At the PBEsol level, Pt at the Co position (Pt$_{\mathrm{Co}}$) in L21 AlFeCo$_2$ (substitution level 1/16) shows a net spin moment of the cell of 40.27 μB and a largest spin moment on one atom of 2.781 μB.
According to PBEsol, the (100) surface of Sc-Pd-Au compound ScPd$_4$Au$_3$ in I4/mmm (d$_{slab}$ = 10.2 Å) has a surface energy of 1.61 J/m².
According to r2SCAN, the (001) surface of Ta$_2$TiGe$_3$Si$_3$ in C2 (d$_{slab}$ = 20.0 Å) has a density of states within about 0.2 eV of the Fermi level of 0.465 states/eV per atom.
According to vdW-DF-cx, Br substituting for Se (site 1 of 7) in Pt4SSe7 in P3m1 (1 in 21) has a density of states within about 0.4 eV of the Fermi level of 0.285 states/eV per atom.